DFT results

* reaction TaCp2N* → TaCp2* + N* on N-terminated ε-TaN(10-11): rev-vdW-DF2 (remark: the saddle has no imaginary mode on a rigid slab; the barrier may be far too high, as the path may not begin at the reactant's lowest pose) r(Ta···N) of the scissile bond in the transition structure 2.25 Å, net Bader charge on the adsorbate in the activated complex -1.48 e, zero-point energy contribution to the forward activation barrier 0.01 eV